DFT results

RPBE gives Ga replacing Al (Ga_Al) in B2 NiAl (space group Pm-3m) (remark: not checked against measurements) an isotropic principal value of the elastic dipole (positive if it expands the crystal) of 0.6 eV.

r2SCAN on r2SCAN+rVV10 geometries predicts that a surface O atom (bonded to 3 Mo, and to Al of the adsorbate; 0.1 Å above the adsorbate-free surface's top heavy atom) beside intact adsorbed AlEt3 on Mo(110)-(2×1) with 0.5 ML of O in threefold hollow sites (surface concentration Γ = 0.89 nm⁻²) (remark: at best metastable, as a reacted form is lower) has a Bader charge of O (ground state) of -1.32 e and a Bader charge of O (with the core hole, counting its charge) of -0.87 e.

LAK gives Al substituting for Ta in a TaN(001)/monoclinic HfO₂(001)/TaN(001) stack (electrode plane in contact with the oxide, interface 1, first shell of 4 N + 1 O, defect coverage 7.5×10¹³ cm⁻²) (remark: one site in one model; unstable Bader basins) a Bader charge of the Al atom of 2.49 e.

r2SCAN with half a core hole gives an O atom (neighbours Ga at 1.85 Å (which has 4 O), In at 2.10 Å (6 O), In at 2.18 Å (6 O)) in a-InGaZnO (In:Ga:Zn = 10:1:1) (pristine, quenched model 2, 1 eV broadening, energies calibrated against the measured ZnO peak) (remark: such values missed their lab check; a learned potential made the glass) an onset of the O K-edge absorption (where the cross-section reaches 0.25 Mb) of 531.82 eV, a centroid of the O K-edge absorption (over 528 to 548 eV) of 538.66 eV, a peak energy of the O K-edge absorption (1st of 3 peaks) of 533.6 eV, a peak energy of the O K-edge absorption (2nd of 3 peaks) of 537.0 eV and a peak energy of the O K-edge absorption (3rd of 3 peaks) of 540.7 eV.

r2SCAN predicts that an O atom (bonded to 2 In, 1 Ga and 1 Zn; 3.96 Å from the defect) at interstitial H (charge +1; as a hydroxyl; nearest metals Ga at 2.3 Å, Zn at 2.4 Å, Ga at 2.5 Å, Ga at 2.9 Å and In at 3.3 Å) in a-InGaZnO (In:Ga:Zn = 2:1:2) (remark: not checked against measurements; a learned potential made the glass; includes a lasting rearrangement of the glass; without the cell's charged background, about 0.2 eV higher per unit of positive charge; with the core hole its sign may differ) has an initial-state O 1s binding-energy shift (relative to its element's mean in the defect-free film) of -0.18 eV and an initial-state O 1s binding-energy shift (relative to the same atom without the defect) of 0.01 eV.

PBEsol (partly with r2SCAN force constants) + T-matrix gives Na replacing Si (Na_Si) in 4H-SiC (4H polytype, quasi-cubic Si site, charge q = 0, spin moment 3 μB) (remark: not checked against measurements; leaves out scattering by the defect's spin or reorientation; the change in the bonds probably reaches beyond the atoms calculated; from a small supercell, whose images affect the defect strongly) a resonant phonon-scattering frequency of 4.9 THz.

PBE0-D3(BJ)/SMD//B3LYP-D4 predicts that Si–O bond cleavage in Si(OH)₃-OSi(OH)₃ (SiO₂ cluster model) by HF with acetic acid in aqueous solution (3 extra explicit H2O, [preassociated etchant] = 1 M, associative mechanism) (remark: this method missed its lab check; the change with temperature is unreliable) has a log10 of the Eyring rate per bond in s⁻¹ (80 °C, 1 mol/L of preassociated etchant) of 3.7.

r2SCAN predicts that W_Al at the (110) APB in IrAl (space group Pm-3m) (1/2[1-11] translation, with the structure then moved off ideal parallel to the fault plane) has a Bader charge of W (on the site nearest the fault plane) of 1.17 e, a distance from W to its nearest atom (on the site nearest the fault plane) of 2.528 Å, a Bader charge of W (far from the fault) of 1.25 e, a distance from W to its nearest atom (far from the fault) of 2.607 Å and a relaxation volume (far from the fault) of 7.5 Å³.